Calculated properties

formula	symmetry	theory	remark	ΔHf [eV per atom]
Ti4Zn3Hg	I4/mmm	BEEF-vdW	-	-0.07
BaLaMnO4	I4mm	HSE06	-	-2.74
ScAlWO6	P-31c	GGA-PBEsol	-	-2.73
Ta3AsP2	#43	r²SCAN+SOC	-	-0.88
Zr3SnO8	#121	r²SCAN	-	-3.22
BeZnPb2P2As2	P1	PET-MAD-S 1.6 (machine-learned potential)	-	-0.11
Cr3Si-type V3Au	-	HSE06	-	-0.04
In4NSb2As	#8	LDA	-	-0.01
ZnSbTe	Pmn21	PET-OMat-S (machine-learned potential)	-	-0.02
Hg3S2Se	#31	GGA-PBEsol	-	-0.20
Sc3GeSe2	Immm	r²SCAN-L	-	-1.51
Nb5Ge	#65	HSE06	-	-0.24
HgSnBiAs	I212121	AM05	-	0.07
HfTe	I41md	MS-PBEl	-	-0.70
HfV2Pd2	#63	MACE-MPA-0 (machine-learned potential)	-	-0.30
Al4N2PAs	#160	MACE-MPA-0 (machine-learned potential)	-	-0.72
Ba4SbBiO	I4mm	r²SCAN	-	-1.75
Au2PdIn	#119	GGA-PBEsol	-	-0.29
BaCaAu2Ag2	#164	HSE06	-	-0.51
Ta2MoCN2	#6	r²SCAN	-	-0.78
In2Al2PSbAs2	#6	PBEsol+D3(BJ)+SOC	-	-0.18
TiNbCN	P-3m1	AM05	doubtful: it includes the strain energy of another functional's geometry	-1.01
ordered CsCl0.2I0.8	#71	SCAN+rVV10	doubtful: it includes the strain energy of another functional's geometry	-1.98
RbBaSrO6I	#146	LDA	doubtful: it includes the strain energy of another functional's geometry	-2.09
K3O4Cl	#139	r²SCAN	-	-1.13
ZrCuGe	#129	BLYP	doubtful: it includes the strain energy of another functional's geometry	-0.43
ScMgAu2	P4/mmm	AM05	-	-0.74
CsScCdBr6	#149	PET-MAD-S 1.6 (machine-learned potential)	-	-1.82
AgAu4Sn	F-43m	HSE06	-	0.03
Ce3CoSn	#221	GGA-PBEsol	-	-0.29
In2Al3P2Sb3	#160	mBEEF	-	-0.29
Cd5MgS4Te2	#156	GGA-PBEsol	-	-0.64